First-principles data

| crystal | space group | system | method | result |
|---|---|---|---|---|
| calcium iron iridium phosphide (CaFeIrP2) | I-4m2, tetragonal | point defect S_P, 1 in 10 | PBEsol+DMFT | largest paramagnetic-state d-shell local moment at long times 0.233 Bohr magnetons; maximum equal-time d-shell moment 1.704 Bohr magnetons |
| zirconium platinum germanide (Zr2PtGe2) | P4/mbm, tetragonal | (1 0 0)-oriented surface, 13.1 Å film | HISS | work function φ 3.45 eV |